compound & space group & case & theory & remark & result \\
\hline
surface step CH$_{2}$C(O)CCO* + O* → CHC(O)CCO* + OH* on the (211) face of iridium & - & - & optB88-vdW//rev-vdW-DF2 & the same calculation in rev-vdW-DF2 missed its lab check & barrier height from the separately adsorbed reactants 1.85 eV \\
chlorine at the Σ7 (321)[$\bar{1}$11] symmetric tilt grain boundary in fcc rhodium & - & most favorable segregation site, 1 solute per 0.81 nm² & DFT (r2SCAN) & - & closest Cl-Rh separation at the solute atom 2.35 Å; Q$_{Bader}$(Cl solute) -0.41 e; Voronoi volume of the Cl solute 15.4 Å^3 \\
Mn occupying an Al site at the coincidence-site-lattice Σ5 (310)[001] symmetric tilt boundary in θ-CuAl$_{2}$ & - & 1 solute atom per 0.91 nm² & DFT (r2SCAN) & not checked against measurements & E$_{seg}$,min (from a substitutional site in bulk CuAl$_{2}$, negative if bound) -0.40 eV \\
bare (110) face of tungsten & - & reaction Si(nPr)(OMe)3 → C6H15O3Si* + H* (by C-H scission; Si(nPr)(OMe)3 = trimethoxy(propyl)silane), 1.13 nm² of surface per supercell & RPBE//r²SCAN+rVV10 & not checked against measurements; other bonds change too & reaction energy with the products still adsorbed and the surface annealed, referenced to the separated reactants -0.71 eV \\
bare amorphous InGaZnO4 & - & O atom (bonded to N) of intact adsorbed N2O, coverage 0.86 per nm² & r²SCAN ΔSCF on r²SCAN+rVV10 geometries & not checked against measurements; one small patch, and a learned potential made the glass & O 1s binding-energy shift excluding final-state relaxation, relative to O bound to N in gaseous N$_{2}$O 1.80 eV \\
single Hf adatom on a free-standing pristine 1T-SnS$_{2}$ monolayer & - & adsorbed state, 48-atom supercell of the sheet & r²SCAN+rVV10 & the spin state depends on the k-mesh & highest occupied level relative to vacuum on the atom side -5.00 eV; LUMO energy relative to the vacuum level on the atom's side -4.88 eV \\
interstitial H in amorphous In-Zn oxide (In:Zn = 5:1) & - & charge -1, with H bonded to In at 1.98 Å, In at 2.02 Å, and 2.46 Å from the nearest O & DFT (r2SCAN) & a learned potential made the glass; this method's wavenumbers just missed their lab check & highest H vibrational frequency in the harmonic approximation 1242 cm⁻¹; net charge on H by Bader partitioning -0.48 e \\
trimolybdenum silicide & Pm$\bar{3}$n, cubic & off-center substitutional B at the Mo site & PBEsol + defect scattering theory & not checked against measurements; another form has nearly the same energy & residual resistivity per atomic percent in the dilute limit 15.4 μΩ cm per at.% \\